Al on Hf's site next to Nb on Hf's site in monoclinic HfO2 in P21/c (charge -1, spin 1/2, about C1 symmetry, nucleus: Nb with 7 O at 2.02 to 2.25 Å, part of the defect and with the most spin) was studied in DD-PBE0 on HSE06 geometries, where its net spin on the atom (in its Voronoi cell) equals 0.753 electrons.
A boron-for-carbon substitution adjacent to a nitrogen-for-carbon substitution (B_C–N_C) in 3C-SiC (3C polytype, charge +1, spin 1/2, about Cs symmetry, nucleus: C with 4 Si at 1.89 to 1.90 Å, 3.07 Å from the atom with the most spin, mean of 2 alike) was studied in r2SCAN on HSE06 geometries, where its net spin on the atom (in its Voronoi cell) equals 0.080 electrons.